Q: What does r2SCAN+rVV10 give for Pt₂ZrS₂Se₄ (space group Cm, #8)?
A: The m_e* is 0.43 m_e.